Computed values

With a mean-field microkinetic model on r²SCAN+rVV10//rev-vdW-DF2 (worse than guessing on published processes), we obtain for thermal ALD of Mo on Mo(110) from Mo(C6H6)2, then O2, then H2 (doses: 10 Pa for 2 s then 100 Pa for 10 s then 100 Pa for 10 s, with 5 s purges) (remark: this model missed its lab check; the model has no sink for the precursor's carbon, so any that stays limits growth; saturation is unsure, as dense layers rebuild the surface; unlimited, CVD-like growth from an endless supply of gas, with solid C favoured; may be a numerical spike) a net GPC (Mo, 400 °C) of 71 atoms/nm².
With a mean-field microkinetic model on RPBE//rev-vdW-DF2 (worse than guessing on published processes), we obtain for thermal ALD of Mo3Si on Si-terminated Mo3Si(110) from Mo((CH3)3CN)2(N(CH3)2)2, then SiH3Cl (doses: 10 Pa for 2 s then 100 Pa for 10 s, with 5 s purges) (remark: this model missed its lab check; growth from the precursor alone may be false; the model has no sink for the precursor's carbon, so any that stays limits growth; some by-products' volatility is assumed; saturation is unsure, as dense layers rebuild the surface; no growth of Mo3Si; that may be false, as this functional puts deposition too far uphill) a net GPC (Mo, 100 °C) of 0.00 atoms/nm², a net GPC (Si, 100 °C) of 0.00 atoms/nm², a net GPC (Mo, 200 °C) of 0.00 atoms/nm², a net GPC (Si, 200 °C) of 0.00 atoms/nm², a net GPC (Mo, 300 °C) of 0.00 atoms/nm² and a net GPC (Si, 300 °C) of 0.00 atoms/nm².